We ran r2SCAN on Mg on Dy's site in Dy2O3 (space group Ia-3) (on the 8a site with 6 O neighbours at a mean 2.28 Å) (remark: this charge state isn't settled) and found that its minimum Mg–O interatomic distance in charge state +3 is 1.99 Å and its displacement of Mg from the lattice site in charge state +3 is 0.48 Å.